DFT results

[HSEsol] BaPdAg2 (R-3m), (10-10) surface, 8.0 Å film (remark: doubtful: the cells may differ in a second way, such as a distortion that only some of them made, so their differences needn't come from the stated change): E_vac − E_F = 3.46 eV
[OFR2] YAgCu (I4mm): computed VBM–CBM gap = 0.00 eV
[DFT-LDA] Hg2ZnTe3 (I-4m2), Sb on the Te site (SbTe) (next to 4 Hg), on 1 of 15 sublattice sites (remark: doubtful: it includes the strain energy of another functional's geometry): energy of substitution = 0.89 eV
[HSE] MoCo5 (P-62m), (10-10) surface, 15.1 Å film: computed VBM–CBM gap = 0.00 eV
[HSE03] Ni2Si (P-62m), (10-10) surface, 22.1 Å film: computed VBM–CBM gap = 0.00 eV; vs experimental value: bulk Ni2Si (Pnma): band gap = 0 eV (metallic, no gap)
[r2SCAN+D3(BJ)-ATM] 4H-ZnS, C on the S site (CS) (site 1 of 2), on 1 of 16 sublattice sites (remark: doubtful: the moment doesn't fit the electron count, so bands are partly filled on this k-mesh): computed width of the largest electronic gap close to E_F = 2.097 eV, computed energy gap between occupied and unoccupied states = 0.000 eV; vs experimental value: undoped ZnS (4H, P63mc): band gap = 3.85 eV
[GGA-PBEsol] Ga4AlN3P2 (C2), (100) surface, 11.5 Å film: mean nearest-neighbor separation = 2.004 Å, film thickness (nucleus to nucleus) = 11.45 Å, shortest interatomic distance = 1.845 Å
[GGA-PBEsol] Fe3Ga2 (R-3m), (10-11) surface, 6.7 Å film: surface energy σ = 1.99 J/m²
[r2SCAN+SOC] Mg4Au2Sn(10-11) surface (R-3m), film thickness 11.9 Å: electronic DOS in a window of about ±0.2 eV centered on the Fermi energy = 0.330 states/eV per atom
[GGA-PBEsol] Li2HfCl6 (R-3) (remark: doubtful: it includes the strain energy of another functional's geometry): ΔH_f = -1.91 eV/atom
[EV93] UBi2(100) surface (P4/nmm), film thickness 11.0 Å (remark: not the ground state): E_vac − E_F = 3.47 eV
[GGA-PBEsol] Ta2Nb2CrN5 (I4mm), (110) surface, 4.3 Å film (remark: not the ground state): surface energy σ = 1.27 J/m²
[TASK] Hf2PdP2 (P6_3/mmc): electronic DOS in a window of about ±0.2 eV centered on the Fermi energy = 0.164 states/eV per atom
[PET-OMAD-S (machine-learned potential)] BaCaZn (I4mm): arithmetic mean of the Voigt and Reuss shear moduli = 13.26 GPa, E_Hill = 32.27 GPa, C11 = 39.14 GPa, C12 = 9.43 GPa, C13 = 11.34 GPa, C33 = 29.53 GPa
[HSE] NiAuIn4(101) surface (P4/mmm), film thickness 3.7 Å: computed VBM–CBM gap = 0.00 eV
[r2SCAN+rVV10] Mo2Ru3Si3Ge2 (P2/m): electronic DOS in a window of about ±0.4 eV centered on the Fermi energy = 0.591 states/eV per atom
[GGA-PBEsol] Sc3NO3 (P2_1/m): bulk modulus B_0 = 186 GPa
[vdW-DF2] TaW2Mo (P4/mmm), Sc on the Ta site (ScTa), on 1 of 8 sublattice sites: electronic DOS in a window of about ±0.4 eV centered on the Fermi energy = 0.484 states/eV per atom
[MEAM (force field)] FeCo3Ni12 (P4/mmm): bulk modulus B_0 = 193 GPa
[GGA-PBEsol] Ti2Ru3Ga (P4/mmm), neutral vacant Ga site (VGa), 24-atom host supercell, chemical potentials taken from the elemental phases: formation energy = 3.67 eV
[r2SCAN+D3(BJ)] Ga8TeSe5S2 (P3m1), neutral vacant Se site (VSe) (site 1 of 5), cell size N_atoms = 48: computed width of the largest electronic gap close to E_F = 0.359 eV, computed energy gap between occupied and unoccupied states = 0.359 eV
[MS-B86bl] Pd3AuBi6Sb2(0001) surface (R-3), film thickness 7.9 Å (remark: doubtful: the cells may differ in a second way, such as a distortion that only some of them made, so their differences needn't come from the stated change): electronic DOS in a window of about ±0.2 eV centered on the Fermi energy = 0.499 states/eV per atom
[HSE] Rh14CuAl (P4/mmm), neutral vacant Rh site (VRh) (site 2 of 5), cell size N_atoms = 32: electronic DOS in a window of about ±0.4 eV centered on the Fermi energy = 0.847 states/eV per atom
[HISS] YPt3As(100) surface (I4mm), film thickness 6.0 Å: E_vac − E_F = 4.37 eV